Computed values

Q: What does GGA-PBE give for PbTiO₃ (lead titanate) (Pm-3m, #221) (lattice fixed to that of PbZrO₃)?
A: The bulk modulus is 80 GPa.
Measurements on unstrained PbTiO3 (tetragonal perovskite, P4mm) find a bulk modulus of 82.4 GPa (Birch-Murnaghan fit, K0' assumed 4.0, X-ray diffraction compression).

Q: What does GGA-PBEsol give for Ca3NAs (Pm-3m)?
A: The hole effective mass (harmonic mean over directions) is 0.187 mₑ, the modulus of rigidity (Hill average) is 55.55 GPa, the VRH Young's modulus is 129.9 GPa, the C11 is 152.0 GPa and the C12 is 22.27 GPa.

Task: estimate the r²SCAN result for C15 TaV₂ (Fd-3m, #227) (under uniaxial strain of +1% in the [001] direction).
Answer: lowest zone-center optical phonon frequency (negative if imaginary) 128.9 cm⁻¹

Task: estimate the rev-vdW-DF2 result for ordered W₀.₇₅Mo₀.₂₅SSe (Pmm2, #25).
Answer: distance from S to its farthest first-shell neighbor 2.434 Å

Q: What does GW (G0W0 from PBEsol) give for ordered Hf₀.₅Zr₀.₅O₂ (I-4m2, #119)?
A: The calculated bandgap energy is 5.99 eV.

Task: estimate the SevenNet-0 (machine-learned potential) result for ordered Sr₀.₅Ca₀.₅RuO₃ (Amm2, #38).
Answer: volume 12.0 A^3/atom

Task: estimate the r²SCAN result for B2 TiRu (Pm-3m, #221) (under uniaxial strain of +1.2% in the [110] direction) (remark: without LO-TO splitting).
Answer: ω_max(Γ) 233 cm⁻¹

Q: What does LDA give for YTiZr2 (P3m1)?
A: The electronic DOS in a window of about ±0.4 eV centered on the Fermi energy is 1.349 states/eV per atom.